With r2SCAN+rVV10, we obtain for amorphous silicon aluminum oxide (Al/(Si+Al) = 0.37) (remark: a learned potential made the glass) an average Born dynamical charge of aluminum of 2.65 e, an average Born dynamical charge of oxygen of -1.64 e and an average Born dynamical charge of silicon of 3.16 e.

With r2SCAN+rVV10, we obtain for amorphous hafnium aluminum zirconium oxide (Al/(Hf+Al+Zr) = 0.27, Zr/(Hf+Al+Zr) = 0.06) (remark: a learned potential made the glass) an average Born dynamical charge of aluminum of 3.06 e, an average Born dynamical charge of hafnium of 4.91 e, an average Born dynamical charge of oxygen of -2.36 e and an average Born dynamical charge of zirconium of 5.03 e.

With r2SCAN+rVV10, we obtain for amorphous Si62B17Y11Al10 oxynitride with 20% N (remark: a learned potential made the glass) an average Born dynamical charge of aluminum of 2.76 e, an average Born dynamical charge of boron of 2.08 e, an average Born dynamical charge of nitrogen of -2.06 e, an average Born dynamical charge of oxygen of -1.79 e, an average Born dynamical charge of silicon of 3.23 e and an average Born dynamical charge of yttrium of 3.62 e.

With r2SCAN+rVV10, we obtain for amorphous IGTO (Sn:Ga:In = 46:34:20) (remark: a learned potential made the glass) an average Born dynamical charge of gallium of 3.07 e, an average Born dynamical charge of indium of 3.34 e, an average Born dynamical charge of oxygen of -2.06 e and an average Born dynamical charge of tin of 4.04 e.

Calculations on amorphous As18Ge15Se67 with r2SCAN+rVV10 (remark: a learned potential made the glass) yield an average Born dynamical charge of arsenic of 1.64 e, an average Born dynamical charge of germanium of 2.43 e and an average Born dynamical charge of selenium of -0.98 e.

With r2SCAN+rVV10, we obtain for amorphous Al50Si34B16 oxide (remark: a learned potential made the glass) an average Born dynamical charge of aluminum of 2.71 e, an average Born dynamical charge of boron of 2.14 e, an average Born dynamical charge of oxygen of -1.65 e and an average Born dynamical charge of silicon of 3.16 e.

With r2SCAN+rVV10, we obtain for amorphous aluminum potassium silicon strontium oxide (K/(Al+K+Si+Sr) = 0.25, Si/(Al+K+Si+Sr) = 0.16, Sr/(Al+K+Si+Sr) = 0.05) (remark: a learned potential made the glass) an average Born dynamical charge of aluminum of 2.47 e, an average Born dynamical charge of potassium of 1.17 e, an average Born dynamical charge of oxygen of -1.70 e, an average Born dynamical charge of silicon of 2.98 e and an average Born dynamical charge of strontium of 2.35 e.

With r2SCAN+rVV10, we obtain for amorphous BSiON (21.9 at.% B, 15.8 at.% Si, 57.9 at.% O and 4.4 at.% N) (remark: a learned potential made the glass; the cells have voids) an average Born dynamical charge of boron of 2.18 e, an average Born dynamical charge of nitrogen of -1.83 e, an average Born dynamical charge of oxygen of -1.59 e and an average Born dynamical charge of silicon of 3.25 e.

With r2SCAN+rVV10, we obtain for amorphous silicon boron lithium oxide (B/(Si+B+Li) = 0.25, Li/(Si+B+Li) = 0.25) (remark: a learned potential made the glass) an average Born dynamical charge of boron of 2.17 e, an average Born dynamical charge of lithium of 1.06 e, an average Born dynamical charge of oxygen of -1.60 e and an average Born dynamical charge of silicon of 3.19 e.

Calculations on amorphous Hf67Mg33 oxynitride with 13% N with r2SCAN+rVV10 (remark: a learned potential made the glass) yield an average Born dynamical charge of hafnium of 4.82 e, an average Born dynamical charge of magnesium of 2.11 e, an average Born dynamical charge of nitrogen of -2.99 e and an average Born dynamical charge of oxygen of -2.43 e.

Calculations on amorphous zinc tin aluminum oxide (Sn/(Zn+Sn+Al) = 0.32, Al/(Zn+Sn+Al) = 0.07) with r2SCAN+rVV10 (remark: a learned potential made the glass) yield an average Born dynamical charge of aluminum of 2.80 e, an average Born dynamical charge of oxygen of -2.04 e, an average Born dynamical charge of tin of 3.93 e and an average Born dynamical charge of zinc of 2.16 e.

With r2SCAN+rVV10, we obtain for amorphous zirconium titanium oxide (Zr0.65Ti0.35O2) (remark: a learned potential made the glass) an average Born dynamical charge of oxygen of -2.60 e, an average Born dynamical charge of titanium of 4.97 e and an average Born dynamical charge of zirconium of 5.31 e.

With r2SCAN+rVV10, we obtain for amorphous Ge13Se53S26Te8 (remark: a learned potential made the glass) an average Born dynamical charge of germanium of 2.44 e, an average Born dynamical charge of sulfur of -0.80 e, an average Born dynamical charge of selenium of -0.32 e and an average Born dynamical charge of tellurium of 0.79 e.

With r2SCAN+rVV10, we obtain for amorphous Hf38La33Si29 oxide (remark: a learned potential made the glass) an average Born dynamical charge of hafnium of 4.70 e, an average Born dynamical charge of lanthanum of 4.14 e, an average Born dynamical charge of oxygen of -2.23 e and an average Born dynamical charge of silicon of 3.29 e.

Calculations on amorphous aluminum silicon oxide (Si/(Al+Si) = 0.48) with r2SCAN+rVV10 (remark: a learned potential made the glass) yield an average Born dynamical charge of aluminum of 2.71 e, an average Born dynamical charge of oxygen of -1.69 e and an average Born dynamical charge of silicon of 3.19 e.

With r2SCAN+rVV10, we obtain for amorphous indium germanium tin oxide (Ge/(In+Ge+Sn) = 0.26, Sn/(In+Ge+Sn) = 0.14) (remark: a learned potential made the glass) an average Born dynamical charge of germanium of 3.53 e, an average Born dynamical charge of indium of 3.32 e, an average Born dynamical charge of oxygen of -2.04 e and an average Born dynamical charge of tin of 4.02 e.

Calculations on amorphous niobium tantalum titanium oxide (Ta/(Nb+Ta+Ti) = 0.3, Ti/(Nb+Ta+Ti) = 0.3) with r2SCAN+rVV10 (remark: a learned potential made the glass) yield an average Born dynamical charge of niobium of 6.36 e, an average Born dynamical charge of oxygen of -2.60 e, an average Born dynamical charge of tantalum of 6.55 e and an average Born dynamical charge of titanium of 5.34 e.

Calculations on amorphous hafnium lead oxide (Hf0.93Pb0.07O1.93) with r2SCAN+rVV10 (remark: a learned potential made the glass) yield an average Born dynamical charge of hafnium of 5.00 e, an average Born dynamical charge of oxygen of -2.53 e and an average Born dynamical charge of lead of 3.27 e.

With r2SCAN+rVV10, we obtain for amorphous silicon strontium aluminum oxide (Sr/(Si+Sr+Al) = 0.35, Al/(Si+Sr+Al) = 0.13) (remark: a learned potential made the glass) an average Born dynamical charge of aluminum of 2.58 e, an average Born dynamical charge of oxygen of -1.74 e, an average Born dynamical charge of silicon of 3.03 e and an average Born dynamical charge of strontium of 2.40 e.

Calculations on amorphous Si87B13 oxide with r2SCAN+rVV10 (remark: a learned potential made the glass; the cells have voids) yield an average Born dynamical charge of boron of 2.18 e, an average Born dynamical charge of oxygen of -1.59 e and an average Born dynamical charge of silicon of 3.21 e.

With r2SCAN+rVV10, we obtain for amorphous hafnium aluminum lanthanum titanium oxide (Al/(Hf+Al+La+Ti) = 0.25, La/(Hf+Al+La+Ti) = 0.23, Ti/(Hf+Al+La+Ti) = 0.19) (remark: a learned potential made the glass) an average Born dynamical charge of aluminum of 2.92 e, an average Born dynamical charge of hafnium of 4.87 e, an average Born dynamical charge of lanthanum of 4.20 e, an average Born dynamical charge of oxygen of -2.34 e and an average Born dynamical charge of titanium of 4.38 e.

Calculations on amorphous IGZO (Zn:Ga:In = 69:22:9) with r2SCAN+rVV10 (remark: a learned potential made the glass) yield an average Born dynamical charge of gallium of 2.80 e, an average Born dynamical charge of indium of 3.11 e, an average Born dynamical charge of oxygen of -2.03 e and an average Born dynamical charge of zinc of 2.09 e.

Calculations on amorphous B53Si47 oxide with r2SCAN+rVV10 (remark: a learned potential made the glass) yield an average Born dynamical charge of boron of 2.18 e, an average Born dynamical charge of oxygen of -1.55 e and an average Born dynamical charge of silicon of 3.25 e.

Calculations on amorphous SiZrON (33 at.% Si, 2.5 at.% Zr, 51.6 at.% O and 12.9 at.% N) with r2SCAN+rVV10 (remark: a learned potential made the glass; the cells have voids) yield an average Born dynamical charge of nitrogen of -2.09 e, an average Born dynamical charge of oxygen of -1.76 e, an average Born dynamical charge of silicon of 3.25 e and an average Born dynamical charge of zirconium of 4.09 e.